Computed values

We ran DFT-PBEsol on the band of the wag of H bonded to Mo and Si (2 modes per cell) at the reacting site after the step SiH2Cl2 → SiH2Cl* + Cl* on bare Mo(110) (1.1 nm² cell) (remark: such values missed their lab check in r2SCAN+rVV10; the product may have lower forms) and found that its intensity-weighted ⟨ν̃_harm⟩ is 272 1/cm.
When the band of the antisymmetric deformation of CH3 bonded to Ru and Si (the lower in wavenumber of 2 such; 2 modes per cell) at the reacting site before the step SiMe3* → SiMe2* + Me* (earlier: SiMe3(NMe2) dissociates at its bond to NMe2) on adsorbate-free Ru(0001) (1.0 nm² surface cell) is calculated with r²SCAN+rVV10 (remark: such values missed their lab check in r2SCAN+rVV10), the intensity-weighted ⟨ν̃_harm⟩ is 1328 1/cm and the ν̃_harm with H replaced by ²H is 952 1/cm.